Simulation summary

near-interface N_O in an a-Al₂O₃/a-In₃GaZn₂O₈ stack, d_int = 2.4 Å (in a-In₃GaZn₂O₈, from interface #1); TASK (remark: one site in one model; a metastable level in HSE06; the glass itself may hold the carrier; includes a wider rearrangement of the stack; the same calculation in HSE06 missed its lab check); transition level above valence band of amorphous In3GaZn2O8 (+4/+3) 0.55 eV; transition level above valence band of amorphous In3GaZn2O8 (+3/+2) 1.25 eV; transition level above valence band of amorphous In3GaZn2O8 (+2/+1) 1.56 eV; transition level above valence band of amorphous In3GaZn2O8 (+1/0) 0.29 eV